DFT results

formula	space group	case	method	remark	result
monoclinic InRu$_4$Sc$_3$	C2/m	-	r2SCAN meta-GGA	-	average DOS within approximately ±0.4 eV of the Fermi level 0.813 states/eV per atom
Al2B3As3Sb2	Imm2	(010) surface, 5.6 Å film	HSE06 hybrid DFT	-	calculated E$_{gap}$ 0.0 eV
Ca3Sn	P63/mmc	neutral Ca-on-Sn antisite, 24-atom cell, Sn-rich	PET-OMat-S (machine-learned potential)	-	energy of formation 3.9 eV
Cu3Sn2Bi	P63/mmc	Sb substituting for Sn, 1 in 12	r2SCAN+SOC	-	average DOS within approximately ±0.4 eV of the Fermi level 0.390 states/eV per atom
cubic BiIn$_7$Au$_4$	P$\bar{4}$3m	neutral vacancy on the In sublattice (site 3 of 3), simulation box of 24 atoms	r2SCAN meta-GGA	-	average DOS within approximately ±0.4 eV of the Fermi level 0.339 states/eV per atom
triclinic ScSb$_3$Se$_4$Te$_2$	P1	neutral vacancy on the Sb sublattice (site 3 of 3), simulation box of 30 atoms	HSE06+D3(BJ)	doubtful: the moment doesn't fit the electron count, so bands are partly filled on this k-mesh	calculated maximum bandgap in the neighbourhood of the Fermi energy 1.004 eV; calculated energy gap between occupied and unoccupied states 0.000 eV; total spin moment per cell 0.752 μ_B; maximum local spin moment 0.223 μ_B
cubic FeRuTaSc	F$\bar{4}$3m	(110) face, 4.4 Å thick film	PET-OMat-S (machine-learned potential)	-	γ$_{surf}$ 1.9 J m⁻²
trigonal VTa$_3$Hf$_2$C$_6$	P3m1	neutral vacancy on the C sublattice (site 2 of 6), simulation box of 48 atoms	r2SCAN meta-GGA	-	average DOS within approximately ±0.4 eV of the Fermi level 0.293 states/eV per atom
rhombohedral Y$_4$La	R$\bar{3}$m	neutral La self-interstitial, simulation box of 35 atoms	DFT (PBEsol)	-	average DOS within approximately ±0.4 eV of the Fermi level 1.437 states/eV per atom
CaCdPH	P63mc	(11-20) surface, 4.2 Å film	HISS	-	ionisation energy 5.3 eV
rhombohedral AlCoLa$_2$O$_6$	R$\bar{3}$	(11$\bar{2}$0) face, 5.4 Å thick film	HISS	-	ionisation energy 7.3 eV
tetragonal PtTa$_2$	I4/mcm	-	PET-OMat-S (machine-learned potential)	-	single-crystal elastic constant C44 97.48 GPa; polycrystalline Poisson's ratio ν (Hill average) 0.316; longitudinal sound velocity v$_l$ (polycrystalline) 4.530 km/s; transverse wave speed c$_T$ in a polycrystalline solid 2.350 km/s; elastic Debye temperature θ$_D$ 300.3 K